First-principles data

| formula | space group | case | theory | remark | result |
|---|---|---|---|---|---|
| Cd2HgTe2Se | Cmc2_1 | - | r2SCAN+rVV10 | - | specific heat c_v at 298 K 0.192 J/(g K) |
| rocksalt LaP | Fm-3m | - | r2SCAN + SOC | The undoped crystal's own electrons and holes change the coefficient by 10 μV/K or more up to 10¹⁹ per cm³ at 300 K, up to 10²⁰ at 600 K and up to 10²⁰ at 900 K, and the second set's often at heavier doping and lower temperature too. Those values, of which some even have their sign reversed, hang on the gap, and on giving electrons and holes the same relaxation time. r2SCAN usually makes a gap too narrow. HSE06 gives these bands a gap of 0.07 eV | Seebeck coefficient S (undoped, DOS scattering, 300 K) -140 μV/K; Seebeck coefficient S (undoped, DOS scattering, 600 K) -110 μV/K; Seebeck coefficient S (undoped, DOS scattering, 900 K) -98 μV/K |
| TaLiO3 | P2_13 | p-type conduction | HSE06 + SOC | - | 900 K Seebeck coefficient when doped to 1e+18 carriers per cubic centimeter 887 μV/K; 900 K Seebeck coefficient when doped to 1e+19 carriers per cubic centimeter 689 μV/K; 900 K Seebeck coefficient when doped to 1e+20 carriers per cubic centimeter 490 μV/K; 900 K Seebeck coefficient when doped to 1e+21 carriers per cubic centimeter 292 μV/K |
| Mn3GeC | I4/mcm | - | DFT-r2SCAN | - | frequency-pressure slope of the highest phonon mode 8.2 cm-1/GPa; −d ln ω_max/d ln V 1.73; minimum mode Grüneisen parameter γ_min (ω ≥ 50 cm-1) 0.66; volumetric elastic modulus 141 GPa |
| ThSe3 | P2_1/m | - | r2SCAN+rVV10 | - | average self-force constant of Th 189 N/m; average self-force constant of Se 109 N/m |
| Ba6TeSe3S2 | C2/m | - | r2SCAN+rVV10 | - | vibrational free energy at 50 K 18 meV atom⁻¹; vibrational free energy at 100 K 11 meV atom⁻¹; vibrational free energy at 200 K -17 meV atom⁻¹; vibrational free energy at 298 K -58 meV atom⁻¹; vibrational free energy at 600 K -226 meV atom⁻¹; vibrational free energy at 1000 K -509 meV atom⁻¹ |
| ScO2 | C2/m | - | DFT-r2SCAN | - | low-frequency dielectric constant 12.6 |
| Ca5Ga6O14 | Cmc21 | - | DFT-r2SCAN | - | average vibrational frequency of the calcium atoms 214 cm⁻¹; average vibrational frequency of the gallium atoms 253 cm⁻¹; average vibrational frequency of the oxygen atoms 439 cm⁻¹ |
| Cu2YLaO2Se2 | P4mm | p-type conduction | r2SCAN + SOC | - | 900 K Seebeck coefficient when doped to 1e+18 carriers per cubic centimeter 721 μV/K; 900 K Seebeck coefficient when doped to 1e+19 carriers per cubic centimeter 523 μV/K; 900 K Seebeck coefficient when doped to 1e+20 carriers per cubic centimeter 328 μV/K; 900 K Seebeck coefficient when doped to 1e+21 carriers per cubic centimeter 150 μV/K |
| PdCaGeO5 | C2/c | - | DFT-r2SCAN | has imaginary modes; without LO-TO splitting | highest phonon wavenumber at q = 0 (without LO–TO splitting) 786 cm⁻¹ |
| SnCdP2 chalcopyrite | - | - | r2SCAN+rVV10 and r2SCAN | - | ν of the strongest IR band 311 cm⁻¹; I_IR of the strongest band 453 km/mol; total infrared absorption intensity 1354 km/mol; highest polar longitudinal optical phonon frequency 360 cm⁻¹ |
| γ-GeSe | P63mc | electrons | HSE06 + SOC | - | 300 K Seebeck coefficient when doped to 1e+18 carriers per cubic centimeter -405 μV/K; 300 K Seebeck coefficient when doped to 1e+19 carriers per cubic centimeter -319 μV/K; 300 K Seebeck coefficient when doped to 1e+20 carriers per cubic centimeter -137 μV/K; 300 K Seebeck coefficient when doped to 1e+21 carriers per cubic centimeter -45 μV/K |